| Compound | Symmetry | observed | Method | Spin contribution to the Ce magnetic moment [μB] |
|---|---|---|---|---|
| CePt | Cmcm, No. 63 | - | PBE | 0.52 |
| CeIn3 | Pm-3m, No. 221 | ordered moment = 0.65 μB (AuCu3 type, for Ce) | LDA | 0.54 |